Computed values

With r²SCAN, we obtain for BaAuInAl2 in #107 an interband part of Im ε(ω) at a photon energy of 3 eV of 12 and an interband part of Im ε(ω) at a photon energy of 5 eV of 5.3.

Calculations on Sc3Zr2TaN6 in #12 with r²SCAN yield an interband part of Im ε(ω) at a photon energy of 0.5 eV of 29, an interband part of Im ε(ω) at a photon energy of 0.75 eV of 8.6, an interband part of Im ε(ω) at a photon energy of 1 eV of 21, an interband part of Im ε(ω) at a photon energy of 1.25 eV of 10, an interband part of Im ε(ω) at a photon energy of 1.5 eV of 4.9 and an interband part of Im ε(ω) at a photon energy of 2 eV of 1.8.

With r²SCAN, we obtain for Pd6CuSb in #12 an interband part of Im ε(ω) at a photon energy of 0.5 eV of 76, an interband part of Im ε(ω) at a photon energy of 0.75 eV of 52, an interband part of Im ε(ω) at a photon energy of 1 eV of 44, an interband part of Im ε(ω) at a photon energy of 1.25 eV of 34, an interband part of Im ε(ω) at a photon energy of 1.5 eV of 31 and an interband part of Im ε(ω) at a photon energy of 2 eV of 19.

Calculations on Ca2Au2GaAl3 in #8 with r²SCAN yield an interband part of Im ε(ω) at a photon energy of 3 eV of 16 and an interband part of Im ε(ω) at a photon energy of 5 eV of 4.9.